calcium hafnium tin nitride (Ca₃Hf₂SnN₆) (space group C2/m); r²SCAN; average volume per atom 13.1 Å³ per atom
ordered LaTe₀.₅Se₀.₂₅S₀.₂₅ (space group P2/m); SOGGA; average volume per atom 28.7 Å³ per atom
intermetallic HfZrCu₃ (space group Cmcm); PET-MAD-S 1.6 (machine-learned potential); average volume per atom 15.9 Å³ per atom
barium calcium gallium phosphide (Ba₂CaGa₂P₄) (space group C2/m); PBEsol; average volume per atom 24.2 Å³ per atom
Ti6Ni2N (space group C2/m); PBEsol; average volume per atom 13.7 Å³ per atom
Ca₂C₂At (space group C2/c); r²SCAN; average volume per atom 23.4 Å³ per atom
intermetallic PtNi₈ (space group I4/mmm); SevenNet-l3i5 (machine-learned potential); average volume per atom 11.4 Å³ per atom
ordered CsK₀.₅Rb₀.₅Te₃ (space group Cm); HSE06; average volume per atom 44.1 Å³ per atom